First-principles data

| Compound | Symmetry | Functional | Result |
|---|---|---|---|
| tetragonal Mg2WRh3 | P4/mmm | r2SCAN | real part of the dielectric constant at a wavelength of 633 nm -8.4; imaginary relative permittivity (2nk) at 633 nm 23 |
| rhombohedral Ti2Co3Ni | R-3m | r2SCAN | DOS at the Fermi level 0.85 per eV per atom |
| tetragonal Pd2AgZn2 | P4/mbm | r2SCAN | real part of the dielectric constant at a wavelength of 633 nm -6.0; imaginary relative permittivity (2nk) at 633 nm 10 |
| monoclinic BiAlS | C2/m | r2SCAN+rVV10 | C11 46.0 GPa; C12 0.1 GPa; C13 17.2 GPa; C22 111 GPa; C23 1.4 GPa; C33 26.5 GPa |
| orthorhombic AgAlSnSe4 | Imma | r2SCAN | K/G 2.81; longitudinal speed of sound 4.12 km/s; sound velocity vT (shear mode) 2.02 km/s; mean sound velocity vm 2.27 km/s; TD 234 K; minimum phonon thermal conductivity 0.54 W/m·K |
| AgRuBrCl6 | P1 | r2SCAN+rVV10 | me* (DOS) 1.8 m_e; NC (300 K) 6.3e+19 per cm³; spacing of the two lowest conduction bands in the spin channel of the CBM 0.15 eV; ΔE from CBM to opposite-spin CBM 1.47 eV; effective hole mass 6.2 m_e; hole density-of-states effective mass 7.2 m_e |
| Ru2TaSi | I4/mmm | r2SCAN | DOS at the Fermi level 0.37 per eV per atom |
| monoclinic Rh7Ga3 | C2/m | r2SCAN | shortest Rh–Ga bond length 2.49 Å |
| Sc6FeIn2 | P-62m | r2SCAN | Sc 3d contribution to N(EF) in states per eV per Sc atom 0.63; Fe 3d contribution to N(EF) in states per eV per Fe atom 0.51; In 5s contribution to N(EF) in states per eV per In atom 0.016; In 5p contribution to N(EF) in states per eV per In atom 0.28 |
| orthorhombic La6Ga2Si | Immm | r2SCAN | calculated bandgap energy 0.00 eV |
| monoclinic Y3Au8Al3 | C2/m | r2SCAN | DOS at the Fermi level 0.40 per eV per atom |
| LiAuF5 | P-1 | r2SCAN + spin-orbit coupling | magnitude of the valence-band spin splitting 0.00 meV; valence-band spin-splitting coefficient α 0.00 eV Å; magnitude of the conduction-band spin splitting 0.00 meV; spin-splitting coefficient αCB 0.00 eV Å |
| ScCoIn | Cmcm | r2SCAN | saturation magnetisation μ_0M_s 0.26 T; spin polarisation P(EF) 48 % |
| hexagonal ordered Hf0.5Ti0.5P | P6_3mc | r2SCAN | real part of the dielectric constant at a wavelength of 633 nm -2.4; imaginary relative permittivity (2nk) at 633 nm 18 |
| triclinic C17H12BrNO | P-1 | r2SCAN+rVV10 | C24 0.1 GPa; C25 0.3 GPa; C26 -0.2 GPa; C34 -0.5 GPa; C35 -6.3 GPa; C36 1.5 GPa |
| cubic SrLa2Se4 | Fd-3m | r2SCAN+rVV10 | energy above the convex hull 153 meV/atom; cohesive energy per atom 5.26 eV per atom; ρ_calc 4.53 g/cm³ |
| AgAuIn2S4 | I-42m | r2SCAN+rVV10 | conduction-band effective mass 0.07 m_e |
| trigonal Mg2NiO3 | P-3m1 | r2SCAN+U | magnetic moment on the nickel atom 1.69 μ_B |
| hexagonal Nb2Co3Ga | P6_3/mmc | r2SCAN | average cobalt spin moment with its induced spin polarisation included 2.14 μ_B |
| Ba2TeS | Pmmn | r2SCAN+rVV10 | energy separation ΔE to the next valence band 0.00 eV |
| monoclinic Pd8Ge2P | C2/m | r2SCAN | worst-axis resistivity scaling figure of merit ρ0 × λ 24.0 ×10⁻¹⁶ Ω m² |
| tetragonal NdGa2Al2 | I4/mmm | r2SCAN | Vzz at the Ga nucleus 2.45 ×10²¹ V/m²; Ga quadrupolar asymmetry parameter ηQ 0.00; absolute value of the nuclear quadrupole coupling constant of gallium 10.1 MHz; highest nuclear quadrupole resonance frequency of gallium 5.06 MHz; Vzz at the Al nucleus -1.00 ×10²¹ V/m²; Al quadrupolar asymmetry parameter ηQ 0.00 |
| monoclinic RbBeBr3 | C2/m | r2SCAN+rVV10 | atomic volume 29.5 Å3/atom |
| tetragonal K2ZnF4 | I4/mmm | r2SCAN | absolute value of the nuclear quadrupole coupling constant of zinc 5.55 MHz; highest nuclear quadrupole resonance frequency of zinc 1.66 MHz |
| monoclinic K2AgPbF6 | P2_1/c | r2SCAN | Ag 4d contribution to N(EF) in states per eV per Ag atom 0.53; Pb 6s contribution to N(EF) in states per eV per Pb atom 0.41; Pb 6p contribution to N(EF) in states per eV per Pb atom 0.013; F 2p contribution to N(EF) in states per eV per F atom 0.14 |
| tetragonal Nd2WC2 | P4_2/mnm | r2SCAN | C11 264 GPa; C12 84.6 GPa; C13 91.4 GPa; C33 196 GPa; C44 71.2 GPa; C66 85.4 GPa |
| monoclinic Tl2NiI6 | C2/m | r2SCAN+U+rVV10 | shortest Ni–I bond length 2.66 Å; shortest Tl–I bond length 3.55 Å |
| monoclinic Ti8Se3 | C2/m | r2SCAN | number of electrons in occupied 3d states per Ti atom 3.0; mean energy of the filled titanium 3d states measured from the Fermi level -1.46 eV; number of electrons in occupied 4p states per Se atom 4.5; mean energy of the filled selenium 4p states measured from the Fermi level -5.70 eV |
| tetragonal Fr2CuMnCl6 | I4/mmm | r2SCAN+U+rVV10 | shortest Cu–Cl bond length 2.32 Å; shortest Mn–Cl bond length 2.37 Å; shortest Fr–Cl bond length 3.52 Å |
| BaLaSb2Te6 | P21/c | HSE06 | calculated smallest valence-to-conduction band separation at the same k-point 0.86 eV; calculated band gap in the presence of spin-orbit coupling 0.38 eV; calculated smallest same-k valence-to-conduction gap with SOC 0.79 eV |
| tetragonal KSbBr2F4 | P4_2/m | r2SCAN | me* (DOS) 1.1 m_e; NC (300 K) 3.1e+19 per cm³; spacing of the two lowest CBs 0.00 eV; effective hole mass 4.0 m_e; hole density-of-states effective mass 7.7 m_e; hole effective density of states (Nv) at 300 K 5.4e+20 per cm³ |
| tetragonal CuMg4O5 | I4/mmm | r2SCAN | normalized volume derivative of the magnetic moment, (V/M)(dM/dV) 0.11; bulk modulus −V(∂P/∂V) 172 GPa |